Simulation summary

Formula; Symmetry; Functional; Volume [Å³/atom]
Hf3SiO8; Immm; LAK; 11.4